Simulation summary

r2SCAN meta-GGA gives ScHf3Zr2 (P-62m) an absorption of a small sphere in water (400 to 700 nm) of 12 μm²/μm³ and an absorption of a small sphere in water (700 to 1350 nm) of 4.6 μm²/μm³.
r2SCAN meta-GGA gives MgVRuRh (F-43m) an absorption of a small sphere in water (400 to 700 nm) of 7.6 μm²/μm³ and an absorption of a small sphere in water (700 to 1350 nm) of 2.4 μm²/μm³.
r2SCAN meta-GGA gives VMn3Co4 (I4/mmm) an absorption of a small sphere in water (400 to 700 nm) of 10 μm²/μm³ and an absorption of a small sphere in water (700 to 1350 nm) of 3.3 μm²/μm³.
r2SCAN meta-GGA gives Sc2RhCuIn4 (Amm2) an absorption of a small sphere in water (400 to 700 nm) of 14 μm²/μm³ and an absorption of a small sphere in water (700 to 1350 nm) of 5.5 μm²/μm³.
r2SCAN meta-GGA predicts that Ba2Ag3In4Ge (P-4m2) has an absorption of a small sphere in water (400 to 700 nm) of 21 μm²/μm³ and an absorption of a small sphere in water (700 to 1350 nm) of 5.9 μm²/μm³.
r2SCAN meta-GGA predicts that HfNiCu (I4mm) has an absorption of a small sphere in water (400 to 700 nm) of 8.7 μm²/μm³ and an absorption of a small sphere in water (700 to 1350 nm) of 6.5 μm²/μm³.
r2SCAN meta-GGA predicts that SrMg2ZnGa (I4mm) has an absorption of a small sphere in water (400 to 700 nm) of 23 μm²/μm³ and an absorption of a small sphere in water (700 to 1350 nm) of 5.4 μm²/μm³.
r2SCAN meta-GGA predicts that K4NaZn3F12 (Im-3m) has an absorption of a small sphere in water (400 to 700 nm) of 3.5 μm²/μm³ and an absorption of a small sphere in water (700 to 1350 nm) of 2.9 μm²/μm³.
r2SCAN meta-GGA gives SrZn3 (Pnma) an absorption of a small sphere in water (400 to 700 nm) of 24 μm²/μm³ and an absorption of a small sphere in water (700 to 1350 nm) of 3.9 μm²/μm³.
r2SCAN meta-GGA predicts that YPt2ZnGa2 (P-3m1) has an absorption of a small sphere in water (400 to 700 nm) of 24 μm²/μm³ and an absorption of a small sphere in water (700 to 1350 nm) of 4.1 μm²/μm³.
r2SCAN meta-GGA predicts that SrRh3BAs (Cmcm) has an absorption of a small sphere in water (400 to 700 nm) of 17 μm²/μm³ and an absorption of a small sphere in water (700 to 1350 nm) of 5.1 μm²/μm³.
r2SCAN meta-GGA predicts that Rh2SiAs (Pmn21) has an absorption of a small sphere in water (400 to 700 nm) of 9.4 μm²/μm³ and an absorption of a small sphere in water (700 to 1350 nm) of 3.3 μm²/μm³.